Computed values

## GeC₇ [P4̄3m, #215]
GFN1-xTB (tight binding) results
volume: 7.1 Å³/atom

## HfZrTi2Se8 [Pm], neutral Se vacancy (site 4 of 8), 24-atom cell, from the pure elements
DFT-PBE results
formation energy: 2.21 eV

## NaCl-type CsI, (001) facet, d_slab = 11.7 Å
r²SCAN+D4 results
remark: doubtful: it includes the strain energy of another functional's geometry
surface energy: 0.10 J/m2

## zinc-blende GaP [F-43m]
DFT-PBE results
longitudinal speed of sound in a polycrystal: 6.057 km/s
transverse speed of sound in a polycrystal: 3.600 km/s
elastic Debye temperature: 431.3 K
measured: longitudinal speed of sound 6.32 km/s (298 K), transverse speed of sound 3.75 km/s, Debye temperature 445 K (cubic, 300 K)

## ordered Hf₀.₅Zr₀.₅O₂ [Pmmn, #59], (100) facet, d_slab = 3.5 Å
DFT (LDA) results
mean distance to the nearest neighbour: 1.970 Å
distance between the film's outermost nuclei: 1.886 Å
shortest distance between two atoms: 1.960 Å

## Li2PtSb [F-43m], Bi substituting for Sb, 1 in 8
SevenNet-l3i5 (machine-learned potential) results
substitution energy: 0.54 eV

## CoAl₂ [P3̄m1, #164], neutral vacant Co site, aluminum-rich, 27 atoms/cell
DFT-PBEsol results
formation energy: 1.05 eV

## TiZr2N3 [P-3m1], (10-10) surface, 11.0 Å film
MACE-MPA-0 (machine-learned potential) results
surface energy: 2.44 J/m2

## SrAg₂O₂ [I4₁/amd, #141]
DFT-PBEsol results
volume: 16.4 Å³/atom

## Cd₄Zn₄SeTe₇ [Pm, #6]
DFT (LDA) results
remark: doubtful: it includes the strain energy of another functional's geometry
formation energy: -0.34 eV/atom

## Sn₄P₃ [R3̄m, #166]
DFT-PBE results
formation energy: -0.04 eV/atom

## TiFe [Pm-3m]
DFT-PBE results
density of states within about 0.4 eV of the Fermi level: 0.379 states/eV per atom

## Al3FeCo2Ni2 [I4mm]
DFT-PBEsol results
density: 6.761 g/cm³
mean distance to the nearest neighbour: 2.437 Å
lattice constant a: 4.047 Å
lattice constant c: 11.16 Å
mean distance from Fe to its 14 nearest neighbours: 2.609 Å
mean distance from Al to its 14 nearest neighbours: 2.625 Å

## C, N at a substitutional site in a sheet, 1 of 32 replaced
DFT-PBEsol results
work function: 3.66 eV

## 1T-HfSe₂, Sb atom occupying a Se lattice site, 1 of 18 replaced
r²SCAN0 results
remark: doubtful
net spin moment of the cell: 1 μB

## NaLiTaNbO₆ [R3, #146]
DFT-r2SCAN results
hole mass (harmonic mean over directions): 3.056 m_e